Simulation summary

r²SCAN predicts that HfIrPt [Cmcm] has a formation energy of -0.95 eV per atom.

r²SCAN gives SnSb4O12 [I4/mmm] a formation energy of -1.40 eV per atom.

r²SCAN predicts that Sc$_{8}$SiAs$_{3}$Te$_{4}$ [R$\bar{3}$m] has a states at Fermi level with spin-orbit coupling of 0.42 per eV per atom.

r²SCAN gives MgCrNi6 [P4/mmm] a plasma frequency of 3.15 eV, a rms Fermi velocity of 2.05 ×10⁵ m/s, a resistivity times mean free path of 14.0 ×10⁻¹⁶ Ω m², a lowest plasma frequency of 2.20 eV, a highest plasma frequency of 3.53 eV and a resistivity times mean free path along best axis of 11.4 ×10⁻¹⁶ Ω m².

r²SCAN+rVV10 shifted to the HSE06 gap predicts that Sr4GeAs4 [P-43n] has a refractive index at long wavelengths of 2.90, an electronic permittivity of 8.42, a refractive index at 589 nm of 3.68, an onset of direct absorption at 1 per μm of 1.77 eV, a computed onset above band gap of 0.36 eV and an onset of direct absorption at 10 per μm of 2.13 eV.

r²SCAN gives CsBePO$_{4}$ [Pnma] an electrons per atom (filled shells, Cs 5p) of 5.9, a band centre from the valence band top (filled shells, Cs 5p) of -6.30 eV, an electrons per atom (filled shells, P 3p) of 1.1, a band centre from the valence band top (filled shells, P 3p) of -5.42 eV, an electrons per atom (filled shells, O 2p) of 5.1 and a band centre from the valence band top (filled shells, O 2p) of -2.88 eV.

r²SCAN+rVV10 gives RhAc$_{2}$Cl [R-3m] a states at Fermi level with spin-orbit coupling of 0.19 per eV per atom.

HSE gives SrPb$_{2}$I$_{6}$ [C2/m] a computed band gap of 3.41 eV.

r²SCAN shifted to the HSE06 gap gives LiZrCoGe [F$\bar{4}$3m] a direct absorption at 589 nm of 0.00 per μm and an efficiency of an ideal solar cell 0.5 μm thick by direct absorption of 8.9 %.

r²SCAN+rVV10 gives TiTe$_{5}$ [Cm] a states at Fermi level with spin-orbit coupling of 0.008 per eV per atom.

r²SCAN shifted to the HSE06 gap predicts that Ag2ClF [Cmce] has a refractive index at long wavelengths of 1.95, an electronic permittivity of 3.81, a refractive index at 589 nm of 2.02, a birefringence at long wavelengths of 0.019, a birefringence at 589 nm of 0.026 and an onset of direct absorption at 1 per μm of 2.92 eV.

r²SCAN+U+rVV10 predicts that Cs$_{3}$MnCl$_{7}$ [P4/mbm] has a site moments (Mn) of 3.15 μB.

r²SCAN+U predicts that Sr2Cr3O8 [P-1] has an electron mass (at 14° from [01−1]) of 2.1 m_e, an electron mass (at 6° from [10−1]) of 6.6 m_e and an electron mass (at 14° from [110]) of 8.8 m_e.

r²SCAN predicts that Zn$_{2}$Ga$_{5}$Sn [Immm] has a plasma frequency of 7.89 eV, a rms Fermi velocity of 11.2 ×10⁵ m/s, a resistivity times mean free path of 9.38 ×10⁻¹⁶ Ω m², a lowest plasma frequency of 7.44 eV, a highest plasma frequency of 8.34 eV and a resistivity times mean free path along best axis of 8.70 ×10⁻¹⁶ Ω m².

r²SCAN predicts that Ta$_{3}$WMn$_{2}$ [P4/mmm] has a mean Bader basin volume (Ta) of 14.7 Å³, a mean Bader basin volume (W) of 18.4 Å³ and a mean Bader basin volume (Mn) of 14.1 Å³.

r²SCAN gives Hf2Ni2Si3 [Cmcm] an interband ε2 (0.5 eV) of 59, an interband ε2 (0.75 eV) of 41, an interband ε2 (1 eV) of 29, an interband ε2 (1.25 eV) of 27, an interband ε2 (1.5 eV) of 27 and an interband ε2 (2 eV) of 23.

r²SCAN gives SrPt2In2 [P21/m] a reflectance (450 nm) of 53 %, a reflectance (550 nm) of 65 %, a reflectance (633 nm) of 67 % and a reflectance (650 nm) of 67 %.

r²SCAN+rVV10 shifted to the HSE06 gap gives C9H25NOPbSi2 [P-1] a refractive index at 589 nm (at 31° from b) of 1.64, a refractive index at 589 nm (at 23° from a) of 1.65 and a refractive index at 589 nm (at 54° from c) of 1.69.

r²SCAN gives Ni$_{5}$Al$_{3}$ [Cmmm] a unscreened plasma energy of free electrons of 4.05 eV, a least unscreened plasma energy over polarisations of 3.36 eV, a lowest plasmon of 19.14 eV, a plasmonic quality −ε1/ε2 at 633 nm of 0.50, a sunlight absorbed by an opaque piece of 39 % and a daylight through a 10 nm film of 29 %.

r²SCAN gives SrCa$_{5}$Ag$_{6}$ [P2/m] an interband ε2 (0.5 eV) of 9.3, an interband ε2 (0.75 eV) of 3.5, an interband ε2 (1 eV) of 3.2, an interband ε2 (1.25 eV) of 4.4, an interband ε2 (1.5 eV) of 6.0 and an interband ε2 (2 eV) of 11.

r²SCAN+rVV10 gives AuBa$_{3}$N [P2$_{1}$/m] a mean Bader basin volume (Ba) of 36.0 Å³, a mean Bader basin volume (Au) of 51.6 Å³ and a mean Bader basin volume (N) of 22.0 Å³.

r²SCAN gives Ca2LaZn2 [Cmcm] a mean Bader charge (Ca) of 1.07 e, a mean Bader charge (La) of 0.60 e and a mean Bader charge (Zn) of -1.37 e.

r²SCAN+U+rVV10 predicts that roubaultite (Cu$_{2}$U$_{3}$O$_{8}$(CO$_{3}$)$_{2}$(OH)$_{2}$·4H$_{2}$O) has a nearest neighbours (H–O) of 0.97 Å, a nearest neighbours (C–O) of 1.26 Å, a nearest neighbours (U–O) of 1.80 Å and a nearest neighbours (Cu–O) of 1.94 Å.

r²SCAN gives Pd$_{8}$AsS$_{2}$ [C2/m] an interband ε2 (0.5 eV) of 60, an interband ε2 (0.75 eV) of 38, an interband ε2 (1 eV) of 35, an interband ε2 (1.25 eV) of 31, an interband ε2 (1.5 eV) of 24 and an interband ε2 (2 eV) of 15.